DFT results

| Crystal | Case | Functional | Remark | avg. bond length (stretching bonds) [angstrom] |
|---|---|---|---|---|
| α-cristobalite SiO2(101) with 4.9 single silanols per nm² | band of the antisymmetric N-C stretch of CH2 bonded to C and N (mixed with the rock of CH3 bonded to C; 3 modes per cell) at the reacting site after the step O-H* + Hf(NEt2)4 → O-Hf(NEt2)3* + HNEt2, 1.6 nm² cell | rev-vdW-DF2 | the product may have lower forms | 1.468 |